Computed values

Within DFT-HSE06, the (Ge_Si–Au_Si) defect complex in diamond cubic Si (#227) (charge state 0, total spin 3/2, approximate point group C3v) (remark: the ground state is unsure) is found to have a summed spin population Σρ(Au) of 0.53 electrons, a summed spin population Σρ(Ge) of 0.30 electrons and a summed spin population Σρ(Si) of 2.17 electrons.
Within PBEsol on HSE06 geometries, Au on Si's site in 3C-SiC (F-43m) (3C polytype, charge +2, spin 1/2, about C3v symmetry) is found to have a summed spin population Σρ(Au) of 0.17 electrons, a summed spin population Σρ(C) of 0.72 electrons and a summed spin population Σρ(Si) of 0.11 electrons.
Au on C's site in C (Fd-3m) (charge +1, spin 1, about C3v symmetry) was studied in DD-PBE0 on HSE06 geometries, where its summed spin population Σρ(Au) equals 0.38 electrons and its summed spin population Σρ(C) equals 1.62 electrons.
Au_Mg in B1 MgO (charge +1, spin 1, about Oh symmetry) was studied in PBEsol on HSE06 geometries, where its summed spin population Σρ(Au) equals 0.85 electrons, its summed spin population Σρ(Mg) equals 0.03 electrons and its summed spin population Σρ(O) equals 1.11 electrons.
Within r²SCAN on HSE06 geometries, Au_In in bixbyite In₂O₃ (#206) (charge +1, spin 1/2, on the In site with 6 O at a mean 2.18 Å, about Ci symmetry) (remark: this charge is never the stable one) is found to have a summed spin population Σρ(Au) of 0.37 electrons, a summed spin population Σρ(In) of 0.00 electrons and a summed spin population Σρ(O) of 0.63 electrons.